Crystal; Case; Method; Remark; Result
untwisted (0°) bilayer ZrSe2 in the AbC BcA registry; sites labeled bottom to top, uppercase for anions and lowercase for cations; LDA; "not checked against measurements; rough, as the gap is nearly or fully closed"; "energy relative to AbC AbC stacking 56.84 meV per unit cell; interlayer spacing between the facing atomic planes 3.043 Å; interlayer shear mode of rigid layers 6.4 cm-1; interlayer breathing mode of rigid layers 32.1 cm-1"
untwisted (0°) bilayer PtS2 in the AbC BcA registry; sites labeled bottom to top, uppercase for anions and lowercase for cations; optB86b-vdW; "not checked against measurements; sensitive to the choice of valence shells"; "energy relative to AbC AbC stacking 44.27 meV per unit cell; interlayer spacing between the facing atomic planes 2.999 Å"
untwisted (0°) bilayer SnS2 in the AbC BcA registry; sites labeled bottom to top, uppercase for anions and lowercase for cations; optB86b-vdW; "not checked against measurements; sensitive to the choice of valence shells"; "energy relative to AbC AbC stacking 15.01 meV per unit cell; interlayer spacing between the facing atomic planes 3.045 Å"
untwisted (0°) bilayer of SnSe2 atop HfSe2 with the bottom-to-top stacking sequence AbC BcA; sites labeled bottom to top, uppercase for anions and lowercase for cations, strained to the same lattice parameter; HSE06-D3(BJ) on r²SCAN+rVV10 geometries; "not checked against measurements; sensitive to the layer spacing, which this method didn't relax"; energy relative to AbC AbC stacking 24.59 meV per unit cell
untwisted (0°) bilayer PtSe2 in the AbC BcA registry; sites labeled bottom to top, uppercase for anions and lowercase for cations; rev-vdW-DF2; "not checked against measurements; sensitive to the choice of valence shells"; "energy relative to AbC AbC stacking 54.52 meV per unit cell; interlayer spacing between the facing atomic planes 3.055 Å"
untwisted (0°) bilayer of PtS2 atop HfS2 with the bottom-to-top stacking sequence AbC BcA; sites labeled bottom to top, uppercase for anions and lowercase for cations, strained to the same lattice parameter; LDA; not checked against measurements; "energy relative to AbC AbC stacking 42.74 meV per unit cell; interlayer spacing between the facing atomic planes 2.915 Å; electrostatic potential step (vacuum above minus below) -14.9 mV; interlayer shear mode of rigid layers 12.1 cm-1; interlayer breathing mode of rigid layers 31.0 cm-1"
untwisted (0°) bilayer of SnSe2 atop ZrSe2 with the bottom-to-top stacking sequence AbC BcA; sites labeled bottom to top, uppercase for anions and lowercase for cations, strained to the same lattice parameter; rev-vdW-DF2; "not checked against measurements; sensitive to the choice of valence shells"; "energy relative to AbC AbC stacking 23.89 meV per unit cell; interlayer spacing between the facing atomic planes 3.088 Å"
parallel bilayer of PtSe2 on HfS2 in AbC CaB stacking; sites labeled bottom to top, uppercase for anions and lowercase for cations, strained to the same lattice parameter; rev-vdW-DF2; "not checked against measurements; sensitive to the choice of valence shells"; "energy relative to AbC AbC stacking 81.76 meV per unit cell; interlayer spacing between the facing atomic planes 3.607 Å"
parallel bilayer of HfSe2 on ZrSe2 in AbC CaB stacking; sites labeled bottom to top, uppercase for anions and lowercase for cations, strained to the same lattice parameter; LDA; "not checked against measurements; rough, as the gap is nearly or fully closed"; "energy relative to AbC AbC stacking 90.53 meV per unit cell; interlayer spacing between the facing atomic planes 3.469 Å; electrostatic potential step (vacuum above minus below) 60.9 mV"
parallel bilayer of HfS2 in AbC CaB stacking; sites labeled bottom to top, uppercase for anions and lowercase for cations; rev-vdW-DF2; "not checked against measurements; sensitive to the choice of valence shells"; "energy relative to AbC AbC stacking 74.18 meV per unit cell; interlayer spacing between the facing atomic planes 3.493 Å"
parallel bilayer of SnS2 on HfS2 in AbC CaB stacking; sites labeled bottom to top, uppercase for anions and lowercase for cations, strained to the same lattice parameter; LDA; not checked against measurements; "energy relative to AbC AbC stacking 70.61 meV per unit cell; interlayer spacing between the facing atomic planes 3.478 Å; electrostatic potential step (vacuum above minus below) 131.7 mV"
a parallel bilayer of PtSe2 on ZrS2 midway between AbC AbC and AbC BcA stacking; sites lettered from the bottom, anions in capitals, strained to a common lattice; optB86b-vdW; "not checked against measurements; sensitive to the choice of valence shells"; "energy relative to AbC AbC stacking 29.68 meV per unit cell; interlayer spacing between the facing atomic planes 3.080 Å"
a parallel bilayer of PtSe2 on HfSe2 midway between AbC AbC and AbC BcA stacking; sites lettered from the bottom, anions in capitals, strained to a common lattice; rev-vdW-DF2; "not checked against measurements; sensitive to the choice of valence shells"; "energy relative to AbC AbC stacking 35.00 meV per unit cell; interlayer spacing between the facing atomic planes 3.132 Å"
parallel bilayer of HfSe2 in AbC CaB stacking; sites labeled bottom to top, uppercase for anions and lowercase for cations; LDA; "not checked against measurements; rough, as the gap is nearly or fully closed"; "energy relative to AbC AbC stacking 87.08 meV per unit cell; interlayer spacing between the facing atomic planes 3.506 Å"
parallel bilayer of SnS2 on ZrS2 in AbC CaB stacking; sites labeled bottom to top, uppercase for anions and lowercase for cations, strained to the same lattice parameter; HSE06-D3(BJ) on r²SCAN+rVV10 geometries; "not checked against measurements; sensitive to the layer spacing, which this method didn't relax"; energy relative to AbC AbC stacking 115.15 meV per unit cell
parallel bilayer of HfS2 on ZrS2 in AbC CaB stacking; sites labeled bottom to top, uppercase for anions and lowercase for cations, strained to the same lattice parameter; HSE06-D3(BJ) on r²SCAN+rVV10 geometries; "not checked against measurements; sensitive to the layer spacing, which this method didn't relax"; energy relative to AbC AbC stacking 114.05 meV per unit cell
a parallel bilayer of SnSe2 in AbC BcA stacking; sites lettered from the bottom, anions in capitals; r²SCAN+rVV10; not checked against measurements; energy relative to AbC AbC stacking 18.59 meV per unit cell